Computed values

crystal & space group & case & theory & remark & γ_surf [J/m²] \\
\hline
TlSe-type In0.5Ga0.5Se & - & (100) surface plane & DFT-r2SCAN & perhaps lowered by a distortion & 0.2 \\
NaPtPb2 & Cmcm & (041) surface & DFT-r2SCAN & - & 0.4 \\
Pd7Mn & Fm-3m & (110) surface plane & DFT-r2SCAN & - & 1.8 \\
NaCl-type protactinium nitride & - & (311) surface plane & DFT-PBEsol & - & 2.3 \\
GaHg2AgS4 & I-42m & (101) surface plane & DFT-r2SCAN & - & 0.3 \\
GaPt2LaSi & P4/nmm & (112) surface plane & DFT-r2SCAN & - & 1.2 \\
AlTi2Si3 & Amm2 & (111) surface plane & DFT-r2SCAN & - & 1.8 \\
zinc-blende magnesium selenide & - & (110) surface plane & DFT-r2SCAN & - & 0.5 \\
AlNiHo & P-62m & (20-21) surface plane, spin polarization neglected & DFT-r2SCAN & - & 1.5 \\
HgAg2GeTeSe3 & P1 & (100) surface plane & DFT-r2SCAN & perhaps lowered by a distortion & 0.2 \\
SnCdAg2Te3S & Cm & (001) surface plane & DFT-r2SCAN & - & 0.2 \\
MgCsH3 & R-3m & (20-25) surface plane & DFT-r2SCAN & - & 0.3 \\
Nb2HgO6 & C2/m & (11-2) surface plane & DFT-r2SCAN & - & 0.6 \\
Ti3Pb2O8 & C2/m & (100) surface plane & r²SCAN+U & - & 0.1 \\
ZnCuAgGeTe4 & I-4 & (112) surface plane & r²SCAN+rVV10 & may be polar & 0.5 \\
Fe20Nb3B6 & Fm-3m & (110) surface plane & DFT-r2SCAN & - & 2.7 \\